Computed values

Within r2SCAN, an O atom (bonded to 1 In, 1 Ga and 2 Zn; 2.68 Å from the defect) at interstitial H (charge -1; as H on metal; nearest metals Zn at 1.7 Å, In at 1.8 Å, Ga at 2.9 Å, Zn at 3.0 Å and In at 3.2 Å) in amorphous InGaZnO4 (remark: such values missed their lab check; a learned potential made the glass; usually not the lowest form at this charge; includes a lasting rearrangement of the glass) is found to have a C_Q (e²qQ/h) of ¹⁷O of 1.48 MHz and an EFG asymmetry parameter η of 0.36.